[HSE06] orthorhombic Sr2MgGa3Al4 (C222), Ba dopant on a Sr site (Ba(Sr)), substituted fraction x = 1/6: density of electronic states g(E) within roughly 0.4 eV on either side of the Fermi level = 0.219 states/eV per atom
[HSE06] SrPtAu11 (P-1), Ni substituting for Au (next to 11 Au, 1 Pt and 1 Sr), 1 in 22: density of electronic states g(E) within roughly 0.4 eV on either side of the Fermi level = 0.278 states/eV per atom
[r²SCAN] tetragonal Pd5AuCu2 (I4/mmm), Ni dopant on a Cu site (Ni(Cu)), substituted fraction x = 1/8: density of electronic states g(E) within roughly 0.4 eV on either side of the Fermi level = 0.855 states/eV per atom, spin polarization near EF = -9.36 %, maximum site-projected spin moment = 1.173 Bohr magnetons
[HSE03] orthorhombic Sr2Rh5Sb4 (Fmmm): density of electronic states g(E) within roughly 0.4 eV on either side of the Fermi level = 0.445 states/eV per atom
[PBEsol] trigonal Sc3Ru2In3 (P31m), neutral Sc antisite on the In site (Sc(In)), periodic cell with 24 atoms: density of electronic states g(E) within roughly 0.4 eV on either side of the Fermi level = 0.694 states/eV per atom
[HSE06] tetragonal AgCu3Zn4 (P4/mmm): density of electronic states g(E) within roughly 0.4 eV on either side of the Fermi level = 0.207 states/eV per atom
[r²SCAN] monoclinic Mn2Fe3PtNi2 (Pm), neutral Ni antisite on the Mn site (Ni(Mn)) (next to 6 Fe, 3 Mn, 1 Ni and 2 Pt), periodic cell with 32 atoms: density of electronic states g(E) within roughly 0.4 eV on either side of the Fermi level = 0.625 states/eV per atom, spin polarization near EF = -48.76 %, total magnetic moment per cell = 69.24 Bohr magnetons, maximum site-projected spin moment = 3.748 Bohr magnetons
[PBEsol] TiAu4Zn3 (P4/mmm), Cu substituting for Au, 1 in 16: density of electronic states g(E) within roughly 0.4 eV on either side of the Fermi level = 0.494 states/eV per atom